First-principles data

According to ωB97M-V/SMD//B3LYP-D4 with 12 explicit outer waters, the aqueous equilibrium [VO(H2O)5]²⁺ + C6H4O2²⁻ ⇌ [VO(C6H4O2)(H2O)3] + 2 H2O (ligand, in any protonation state: catecholate) (remark: this method missed its lab check; the method's mean absolute error on like measurements is 2.5 log units; a structure keeps a stray imaginary mode) has a log10 of the stability constant at 25 °C of 22.6 and a standard Gibbs energy of reaction (ΔrG°) at 25 °C of -129.0 kJ/mol. According to LC-ωPBE-D3(BJ)/SMD//B3LYP-D4 with no outer waters, [Co(H2O)6]^3+ + C3H4N2 <=> [Co(C3H4N2)(H2O)5]^3+ + H2O (aqueous) (ligand, in any protonation state: imidazole) (remark: the same calculation in ωB97M-V/SMD missed its lab check; the method's mean absolute error on like measurements is 10.4 log units; a species may have a lower form) has a log10 of the stability constant at 25 °C of 12.5. At the ωB97M-V/C-PCM//B3LYP-D4 with no outer waters level, [Cr(C2H8N2)(H2O)4]³⁺(aq) + C2H8N2(aq) ⇌ [Cr(C2H8N2)2(H2O)2]³⁺(aq) + 2 H2O (ligand, in any protonation state: ethylenediamine) (remark: the same calculation in ωB97M-V/SMD missed its lab check) shows a log10 of the stability constant at 25 °C of 19.7. According to DLPNO-CCSD(T)/CBS//B3LYP-D4 plus ωB97M-V/SMD solvation with no outer waters, the aqueous complexation of [Sc(H2O)7]³⁺ with the dianion C6H4O2²⁻ yielding [Sc(C6H4O2)(H2O)4]⁺ plus 3 H2O (ligand, in any protonation state: catecholate) (remark: the same calculation in ωB97M-V/SMD missed its lab check; the method's mean absolute error on like measurements is 9.5 log units) has a log10 of the stability constant at 25 °C of 39.6. At the r2SCAN-D4/SMD//B3LYP-D4 with no outer waters level, [Ce(H2O)8]³⁺ + C3H6NO2⁻ ⇌ [Ce(C3H6NO2)(H2O)7]²⁺ + H2O in water (ligand, in any protonation state: L-alaninate) (remark: the same calculation in ωB97M-V/SMD missed its lab check; the method's mean absolute error on like measurements is 10.1 log units; Ce's f orbital was held fixed, which can move it by several kJ/mol) shows a log10 of the stability constant at 25 °C of 10.1. According to ωB97M-V/C-PCM//B3LYP-D4 with no outer waters, the ligand substitution [Cu(H2O)6]²⁺ + C8H4O4²⁻ ⇄ [Cu(C8H4O4)(H2O)5]⁰ + H2O in aqueous medium (ligand, in any protonation state: phthalate) (remark: the same calculation in ωB97M-V/SMD missed its lab check) has a log10 of the stability constant at 25 °C of 22.1. According to ωB97M-V/SMD//B3LYP-D4 with 12 explicit outer waters, the aqueous equilibrium [InI(H2O)5]²⁺ + I⁻ ⇌ [InI2(H2O)4]⁺ + H2O (remark: this method missed its lab check; the method's mean absolute error on like measurements is 2.5 log units) has a log10 of the stability constant at 25 °C of -0.6 and a standard Gibbs energy of reaction (ΔrG°) at 25 °C of 3.7 kJ/mol. At the LC-ωPBE-D3(BJ)/SMD//B3LYP-D4 with no outer waters level, the aqueous equilibrium [V(H2O)6]³⁺ + C2H4NO2⁻ ⇌ [V(C2H5NO2)(OH)(H2O)4]²⁺ + H2O (ligand, in any protonation state: glycinate) (remark: the same calculation in ωB97M-V/SMD missed its lab check; the method's mean absolute error on like measurements is 10.4 log units) shows a log10 of the stability constant at 25 °C of 23.5. According to DLPNO-CCSD(T)/CBS//B3LYP-D4 plus ωB97M-V/SMD solvation with no outer waters, the reaction of [Ag(C2H7NO)(H2O)]⁺ with C2H7NO in water to give [Ag(C2H7NO)2]⁺ and H2O (ligand, in any protonation state: ethanolamine) (remark: the same calculation in ωB97M-V/SMD missed its lab check; the method's mean absolute error on like measurements is 9.5 log units) has a log10 of the stability constant at 25 °C of 6.5. At the ωB97M-V/C-PCM//B3LYP-D4 with no outer waters level, [In(C2H8N2)2(H2O)2]³⁺(aq) + C2H8N2(aq) ⇌ [In(C2H8N2)3]³⁺(aq) + 2 H2O (ligand, in any protonation state: ethylenediamine) (remark: the same calculation in ωB97M-V/SMD missed its lab check) shows a log10 of the stability constant at 25 °C of 17.5. At the r2SCAN-D4/SMD//B3LYP-D4 with 12 explicit outer waters level, [Rh(H2O)6]³⁺ + CH2N5⁻ ⇌ [Rh(CH3N5)(OH)(H2O)4]²⁺ + H2O in water (ligand, in any protonation state: 5-aminotetrazolate) (remark: the same calculation in ωB97M-V/SMD missed its lab check; the method's mean absolute error on like measurements is 2.9 log units) shows a log10 of the stability constant at 25 °C of 12.7. At the r2SCAN-D4/SMD//B3LYP-D4 with 12 explicit outer waters level, the ligand-exchange equilibrium [Rh(H2O)6]³⁺ + C2H4NO2⁻ ⇄ [Rh(C2H4NO2)(H2O)4]²⁺ + 2 H2O in aqueous medium (ligand, in any protonation state: glycinate) (remark: the same calculation in ωB97M-V/SMD missed its lab check; the method's mean absolute error on like measurements is 2.9 log units; a structure keeps a stray imaginary mode) shows a log10 of the stability constant at 25 °C of 18.0.